Calculated properties

Ti3VC2N2 in R-3m, rhombohedral by PBEsol -> density of states within about 0.2 eV of the Fermi energy 0.392 states/eV per atom, arithmetic mean of the Voigt and Reuss shear moduli 204.0 GPa, VRH-averaged elastic modulus E 496.9 GPa, C11 556.8 GPa, C12 153.8 GPa, C13 172.0 GPa
ordered PbSi0.25Ge0.75 in R3m, rhombohedral by v2-sregTM -> density of states within about 0.2 eV of the Fermi energy 0.382 states/eV per atom
Cu3Ni3Sn2 in Fmmm, orthorhombic, -1.5% biaxial strain in the (100) plane by WC -> density of states within about 0.2 eV of the Fermi energy 0.547 states/eV per atom
LaAuSi2 in R-3m, rhombohedral, on the lattice of LaRhSi2 by r2SCAN+rVV10 -> density of states within about 0.2 eV of the Fermi energy 0.141 states/eV per atom
Y2Cu2GeSn in P3m1 by LDA -> density of states within about 0.2 eV of the Fermi energy 0.166 states/eV per atom
ScIr2In in Fm-3m by PBEsol+SOC -> density of states within about 0.2 eV of the Fermi energy 0.224 states/eV per atom, mean carrier speed at the Fermi energy 3.701 10⁵ m/s
YNi2Al in P63/mmc, hexagonal by LAK -> density of states within about 0.2 eV of the Fermi energy 0.584 states/eV per atom
Ba2RuRhGe2 in P-4m2, tetragonal, +1% uniaxial strain along [100] by HSE06 -> density of states within about 0.2 eV of the Fermi energy 0.706 states/eV per atom, ΔE vs. the undeformed cell 0.938 meV atom⁻¹, σ (uniaxial, tension positive) 1.060 GPa
Pd2Ag2Al in I4/mmm, tetragonal by WC -> density of states within about 0.2 eV of the Fermi energy 0.293 states/eV per atom
Mo2Ru in P4/mmm by WC -> density of states within about 0.2 eV of the Fermi energy 1.325 states/eV per atom
IrRhIn2 in P4/mmm, tetragonal by optB86b-vdW -> density of states within about 0.2 eV of the Fermi energy 0.445 states/eV per atom, mean carrier speed at the Fermi energy 4.804 10⁵ m/s
CaZn2GeSi in I-4m2 by LDA -> density of states within about 0.2 eV of the Fermi energy 0.169 states/eV per atom
Zr2RuVN4 in P3m1, trigonal, on the lattice of Zr2NbVN4 by HSE06 -> density of states within about 0.2 eV of the Fermi energy 0.485 states/eV per atom
CaPt5 in P6/mmm by HSE06 -> density of states within about 0.2 eV of the Fermi energy 0.432 states/eV per atom
SrAgO2 in P4/mmm, tetragonal by SCAN -> density of states within about 0.2 eV of the Fermi energy 0.150 states/eV per atom, mean carrier speed at the Fermi energy 8.544 10⁵ m/s
ordered Ba0.75Sr0.25 in P4/mmm, tetragonal by WC (remark: doubtful: the average over energy may be far from the value at the Fermi level itself, and can even change the other way) -> density of states within about 0.2 eV of the Fermi energy 0.952 states/eV per atom
BaIrBr6 in R-3m, rhombohedral by PBEsol -> density of states within about 0.2 eV of the Fermi energy 0.793 states/eV per atom, arithmetic mean of the Voigt and Reuss shear moduli 9.67 GPa, VRH-averaged elastic modulus E 25.70 GPa, C11 26.71 GPa, C12 17.05 GPa, C13 25.28 GPa
CrMn2Ni in Fm-3m, cubic, +3.6% biaxial strain in the (001) plane, other dimensions held by LDA (remark: doubtful) -> density of states within about 0.2 eV of the Fermi energy 1.170 states/eV per atom, mean carrier speed at the Fermi energy 1.856 10⁵ m/s, spin polarization near EF -61.97 %, largest local magnetic moment (spin contribution) 2.181 Bohr magnetons, ΔE vs. the undeformed cell 35.51 meV atom⁻¹, mean in-plane stress σ∥ (positive = tensile) 14.08 GPa
TaCo2Ni in P4/mmm, tetragonal by PBEsol -> density of states within about 0.2 eV of the Fermi energy 0.632 states/eV per atom, mean carrier speed at the Fermi energy 2.390 10⁵ m/s, spin polarization near EF -51.57 %, arithmetic mean of the Voigt and Reuss shear moduli 140.0 GPa, VRH-averaged elastic modulus E 356.3 GPa, C11 403.9 GPa
RhAl5 in P-62m, hexagonal by PBEsol -> density of states within about 0.2 eV of the Fermi energy 0.553 states/eV per atom, Drude plasma energy ħω_p averaged over directions 5.529 eV, Drude ħω_p (ab-plane component) 5.823 eV, orientationally averaged ρλ figure of merit 9.608 10⁻¹⁶ Ω m², (ρλ)_ab 8.518 10⁻¹⁶ Ω m², c-axis resistivity–mean free path product 12.91 10⁻¹⁶ Ω m²
Nb2PtAl3 in Cmmm, orthorhombic, +2% biaxial strain in the (001) plane by r2SCAN+rVV10 -> density of states within about 0.2 eV of the Fermi energy 0.400 states/eV per atom
MgZn2Sb2 in P-3m1, trigonal by PBEsol+D3(BJ) -> density of states within about 0.2 eV of the Fermi energy 0.187 states/eV per atom
Ba2PdLi in R3m, rhombohedral, on the lattice of Ba2NiLi by AM05 -> density of states within about 0.2 eV of the Fermi energy 0.965 states/eV per atom, mean carrier speed at the Fermi energy 2.758 10⁵ m/s
CdGaF6 in R-3, rhombohedral by r2SCAN+SOC -> density of states within about 0.2 eV of the Fermi energy 1.143 states/eV per atom
Hg2GeSiBi4 in I-4, tetragonal by HSE06 -> density of states within about 0.2 eV of the Fermi energy 0.076 states/eV per atom
θ-tantalum mononitride by MS-B86bl -> density of states within about 0.2 eV of the Fermi energy 0.032 states/eV per atom
Pd3TeS3Se2 in Cm, monoclinic by OFR2 (remark: doubtful: the average over energy may be far from the value at the Fermi level itself, and can even change the other way) -> density of states within about 0.2 eV of the Fermi energy 0.392 states/eV per atom
InAuSb2 in Pmm2, orthorhombic by HSE06 (remark: doubtful: the cells may differ in a second way, such as a distortion that only some of them made, so their differences needn't come from the stated change) -> density of states within about 0.2 eV of the Fermi energy 0.388 states/eV per atom, mean carrier speed at the Fermi energy 10.17 10⁵ m/s
YPb2 in Cmcm, orthorhombic, -1.5% biaxial strain in the (100) plane by PBEsol -> density of states within about 0.2 eV of the Fermi energy 0.518 states/eV per atom, ΔE vs. the undeformed cell 3.748 meV atom⁻¹, mean in-plane stress σ∥ (positive = tensile) -1.346 GPa
LaCuSi in P63/mmc, hexagonal by LDA -> density of states within about 0.2 eV of the Fermi energy 0.574 states/eV per atom
Mo3Rh2Pt in P4/mmm, tetragonal, on the lattice of V3Rh2Pt by r2SCAN+SOC -> density of states within about 0.2 eV of the Fermi energy 0.567 states/eV per atom
Nb3Mo5 in Cmmm by PBEsol -> density of states within about 0.2 eV of the Fermi energy 0.552 states/eV per atom, arithmetic mean of the Voigt and Reuss shear moduli 97.08 GPa, VRH-averaged elastic modulus E 257.0 GPa, Hill-averaged Poisson ratio 0.324, isotropic aggregate VP 6.162 km s⁻¹, transverse sound velocity vt of the polycrystalline aggregate 3.147 km s⁻¹